Calculated properties

Task: estimate the HSE06 + SOC result for La<sub>2</sub>Zn<sub>6</sub>Ge<sub>3</sub> (P-62m, #189).
Answer: thermopower S (undoped, T = 300 K) -35 μV K⁻¹, thermopower S (undoped, T = 600 K) -44 μV K⁻¹ and thermopower S (undoped, T = 900 K) -35 μV K⁻¹

Task: estimate the HSE06 + SOC result for Sc4Se5S (C2/m).
Answer: thermopower S (undoped, T = 300 K) -138 μV K⁻¹, thermopower S (undoped, T = 600 K) -103 μV K⁻¹ and thermopower S (undoped, T = 900 K) -94 μV K⁻¹